DFT results

formula	symmetry	functional	static index of refraction (electronic only)	optical dielectric constant	optical constant n at 589 nm	long-wavelength birefringence	refractive-index anisotropy at 589 nm	direct absorption onset at α = 1 μm⁻¹ [eV]
BiGeKTe3	P3m1, no. 156	r2SCAN+rVV10 shifted to the HSE06 gap	4.02	16.2	6.20	0.474	1.886	1.66
CeLi2Rb2Te4	C2/m, no. 12	r2SCAN+rVV10 shifted to the HSE06 gap	2.52	6.35	3.15	0.182	0.650	1.65